DFT results

| Formula | Symmetry | Case | Theory | Remark | Result |
|---|---|---|---|---|---|
| Sr$_{2}$PdZnAl$_{6}$ | #148 | In incorporated on the Al sublattice, 1 in every 24 substituted | AM05 | - | electronic density of states near the Fermi level (within about 0.4 eV) 0.298 states/eV per atom |
| Na3TeH | P63/mmc | As substituting for Te, 1 in 6 | mBJ | - | net magnetic moment of the simulation cell (spin only) 1 μB; largest single-site spin moment (m$_{max}$) 0.376 μB |
| RaF2 | Fm-3m | (111) surface, 11.0 Å film | r2SCAN+SOC | - | surface energy per unit area 0.31 J/m² |
| Si$_{6}$CGe$_{5}$ | #21 | neutral interstitial O, vs. pure elements, 24 atoms/cell | SCAN | doubtful: it includes the strain energy of another functional's geometry | E$_{form}$ -2.21 eV |
| VNbMo$_{2}$O$_{10}$ | #99 | neutral interstitial C, vs. pure elements, 28 atoms/cell | LDA | doubtful: it includes the strain energy of another functional's geometry | E$_{form}$ 3.97 eV |
| Co$_{3}$PtCu$_{3}$ | #160 | (11-20) slab, 6.4 Å slab | vdW-DF2 | - | electronic density of states near the Fermi level (within about 0.2 eV) 1.025 states/eV per atom; spin polarisation near the Fermi level -66.74 %; largest single-site spin moment (m$_{max}$) 1.861 μB |
| D03 Fe$_{3}$Ge | - | Sb incorporated on the Fe sublattice (next to 8 Fe), 1 in every 24 substituted | r2SCAN | - | ΔE$_{sub}$ 2.79 eV |
| MgAu$_{2}$Ga | #194 | (10-10) slab, 7.6 Å slab | r2SCAN | - | surface energy per unit area 1.22 J/m² |
| ordered PbSe$_{0.25}$Te$_{0.75}$ | #47 | neutral interstitial O, periodic cell with 32 atoms | vdW-DF2 | - | calculated width of the largest electronic gap close to E$_{F}$ 0.506 eV; calculated energy gap between occupied and unoccupied states 0.506 eV |
| CaIrGaSn | Cmc21 | - | PET-OMAD-S (machine-learned potential) | - | V/N 20.1 Å3/atom |
| Pb$_{6}$S$_{2}$Se$_{3}$Te | #164 | neutral missing Se atom (site 2 of 2), vs. pure elements, 36 atoms/cell | PBEsol | - | E$_{form}$ 2.18 eV |
| fcc Au | - | substitutional Hf, 1 in every 27 substituted | MACE-MPA-0 (machine-learned potential) | - | ΔE$_{sub}$ -1.79 eV |